Simulation summary

rev-vdW-DF2//r²SCAN+rVV10 predicts that HfCl4 adsorbed on Si(100)-(2×1), with one Cl on each dimer atom (1.18 nm² cell) (remark: not checked against measurements) has a molecular adsorption energy (negative if bound) of -0.29 eV.